DFT results

Calculations on In5As2Sb3 (Imm2) with HSE06 yield a volume of 32.3 Å³/atom.

Calculations on Sr4GeTeI2 (P2/m) (-3% uniaxial strain parallel to [100]) with HSE06 yield a volume of 38.7 Å³/atom.

With SevenNet-l3i5 (machine-learned potential), we obtain for Mg6La4CdAg (Fmm2) a volume of 27.9 Å³/atom.

With r²SCAN+SOC, we obtain for LuIr3B2 (P6/mmm) a volume of 13.2 Å³/atom.